Simulation summary

Formula  System  Functional  Remark  Rising-edge energy at 0.25 Mb in the O K-edge absorption spectrum [eV]  E_centroid (O K-edge XAS, 528–548 eV) [eV]  1st peak energy in O K-XANES (of 4 peaks) [eV]  hν at the 2nd of 4 O K-edge absorption maxima [eV]  Position of the 3rd of 4 oxygen K-edge X-ray absorption peaks [eV]  X-ray absorption peak energy E_p (O K edge, 4th of 4 peaks) [eV]
InGaZnO4 in the amorphous phase  O atom (neighbours Zn at 1.97 Å (which has 4 O), Zn at 2.04 Å (3 O), Zn at 2.07 Å (4 O), In at 2.13 Å (5 O); 2.78 Å from the defect) at an O vacancy (charge 0; the missing O was bonded to 1 Ga and 2 Zn; nearest metals Zn at 1.6 Å, Ga at 1.7 Å, Zn at 1.8 Å, Zn at 2.7 Å and Zn at 3.3 Å), broadening = 1 eV, energy calibrated to expt. ZnO peak  r2SCAN with half a core hole  such values missed their lab check; a learned potential made the glass  531.94  538.52  534.9  537.0  543.6  545.3